compound  space group  case  functional  remark  transition level above the valence band top at -2% biaxial strain in the (001) plane in the most favourable orientation (0/-2) [eV]
diamond-cubic Ge  #227  aluminum on a lattice site adjacent to nitrogen on a lattice site, minimum-energy configuration at every charge state  hybrid DFT (HSE06)  it may have changed its form  0.360